Compound & Space group & Method & Remark & Magnetic moment per atom [Bohr magnetons per atom] \\
\hline
ZrNb2Fe4Ni & R3m & DFT (r2SCAN) & the magnetic order is undecided & 0.00 \\
LiFe2Pt9 & P4/mmm & DFT (r2SCAN) & - & 0.75 \\
rhombohedral Mn$_3$Hf$_2$Si & R$\bar{3}$m, no. 166 & DFT (r2SCAN) & - & 0.27 \\
tetragonal Al$_{16}$RuFe$_3$Nb$_3$Hf & P4mm, no. 99 & DFT (r2SCAN) & the magnetic order is undecided & 0.25 \\